Within DFT (r2SCAN), orthorhombic Pd6SiSb in Pmc21, orthorhombic is found to have a modulus of elasticity in shear of 23 GPa and a Young's modulus of 64 GPa.

Within DFT (r2SCAN), trigonal HgW2S4 in P-3m1, trigonal is found to have a formation enthalpy of -0.76 eV per atom.

Within DFT (r2SCAN), the (100) surface of NaMgSbO4 in Pbcn is found to have a γ_surf of 0.97 J/m².

C49 titanium disilicide was studied in DFT (r2SCAN), where its theoretical density equals 4.07 g/cm^3, its energy relative to competing phases equals -16 meV per atom, its energy of cohesion equals 5.22 eV per atom and its total density of states (TDOS) at EF equals 0.24 per eV per atom. When it is measured, the density is 3.9 g/cm³ (C49).

Within r2SCAN+rVV10, orthorhombic In2WO4 in P212121, orthorhombic is found to have a bulk modulus B of 12 GPa.

A (2-1-13) slab of rhombohedral Li6WO6 in R-3, rhombohedral was studied in DFT (PBEsol), where its γ_surf equals 0.70 J/m².

Within DFT (r2SCAN), a (010) slab of B33 ZrCu is found to have a workfunction of 3.41 eV.

Within r2SCAN+rVV10, monoclinic CsRbW3Tc3Sb3Se3 in P21/m, monoclinic is found to have a theoretical density of 7.52 g/cm^3, an energy relative to competing phases of 96 meV per atom and an energy of cohesion of 4.91 eV per atom.

Li2CdSnS4 in C2 was studied in r2SCAN+rVV10, where its formation enthalpy equals -0.97 eV per atom.

Within hybrid DFT (HSE06), monoclinic BaC2S2O6F6 (barium triflate) in C2/c, monoclinic is found to have a calculated smallest direct gap of 8.53 eV.

Within DFT (r2SCAN), a (201) slab of monoclinic SrScHf2N4 in C2/m, monoclinic is found to have a workfunction of 2.84 eV.

Within DFT (r2SCAN), trigonal Li13ScHf5N12 in P31m, trigonal is found to have a modulus of elasticity in shear of 125 GPa and a Young's modulus of 289 GPa.

Within DFT (r2SCAN), rhombohedral YBiAl2O6 in R3, rhombohedral is found to have an average volume per atom of 10.5 A^3/atom.

A (110) slab of monoclinic NaBTeO5 in C2/c, monoclinic was studied in DFT (r2SCAN), where its γ_surf equals 0.31 J/m².

A Va_N (q = 0) center in cubic Ti3MoN4 in I-43m, cubic was studied in DFT (r2SCAN), where its net magnetic moment of the vacancy supercell relative to the pristine supercell equals 0.00 μB.

Within r2SCAN+rVV10, monoclinic AgMgInSe3 in Cm, monoclinic is found to have an average volume per atom of 27.1 A^3/atom.

triclinic Ag23Au(BO4)(AsO4)7 in P1, triclinic was studied in DFT (r2SCAN), where its net magnetic moment μ equals 0.00 Bohr magnetons per atom.

Within hybrid DFT (HSE06), a neutral O vacancy in Lu3Al5O12 in Ia-3d is found to have a net magnetic moment of the vacancy supercell relative to the pristine supercell of 0.00 μB.

A (110) slab of orthorhombic Sc2HfO5 in Cmcm, orthorhombic (against: GaAs) was studied in DFT (r2SCAN), where its ionization energy (IE) calculated with a semilocal XC functional equals 6.61 eV and its semilocal electron affinity χ = E_vac − EC equals 1.29 eV.

orthorhombic TaVO5 in Pnma, orthorhombic was studied in r2SCAN+rVV10, where its formation enthalpy equals -2.83 eV per atom.

Within DFT (PBEsol), trigonal Pd8InB in P-3m1, trigonal is found to have a bulk modulus B of 187 GPa.

tetragonal Li2MnTiO4 in P4122, tetragonal was studied in r2SCAN+U, where its theoretical density equals 3.91 g/cm^3.

Within a hydrogen-like model (on r2SCAN+rVV10's band mass), Cl on S's site in Lu2SeS2 in C2/c (remark: a hydrogen-like estimate) is found to have a HSE06 depth of the Cl donor level below the CBM of 0.06 eV and a distance of the deepest charge transition level from the closer band edge, calculated with HSE06 of 0.06 eV.

Within HSE06+D3, rhombohedral ZnAlPSe in R3m, rhombohedral is found to have a calculated smallest direct gap of 3.27 eV, a calculated band-gap energy (incl. SOC) of 2.77 eV, a theoretical density of 4.02 g/cm^3 and an energy relative to competing phases of 16 meV per atom.